| compound | space group | method | result |
|---|---|---|---|
| PdAsO4 | Pnc2 | DFT (r2SCAN) | As–O nearest-neighbor distance 1.83 angstrom; Pd–O nearest-neighbor distance 1.97 angstrom |
| MnTl2Cl6 | No. 225 | r2SCAN+U+rVV10 | Mn–Cl nearest-neighbor distance 2.29 angstrom; Tl–Cl nearest-neighbor distance 3.41 angstrom |
| Ca3P | No. 62 | r2SCAN+rVV10 | Ca–P nearest-neighbor distance 2.90 angstrom |
| In4PtPd3Ba2 | No. 115 | DFT (r2SCAN) | Pd–In nearest-neighbor distance 2.72 angstrom; Pt–In nearest-neighbor distance 2.72 angstrom; Ba–Pd nearest-neighbor distance 3.47 angstrom |
| Cs2ZnPH | P21/m | r2SCAN+rVV10 | Zn–H nearest-neighbor distance 1.69 angstrom; Zn–P nearest-neighbor distance 2.32 angstrom; Cs–H nearest-neighbor distance 3.06 angstrom |
| Sn2Zr3 | No. 127 | DFT (r2SCAN) | Zr–Sn nearest-neighbor distance 2.90 angstrom |
| CuCo2FeN | No. 123 | DFT (r2SCAN) | Co–N nearest-neighbor distance 1.86 angstrom; Fe–N nearest-neighbor distance 1.90 angstrom; Fe–Cu nearest-neighbor distance 2.63 angstrom |
| IrSc4Cl4 | No. 15 | DFT (r2SCAN) | Sc–Ir nearest-neighbor distance 2.58 angstrom; Sc–Cl nearest-neighbor distance 2.66 angstrom |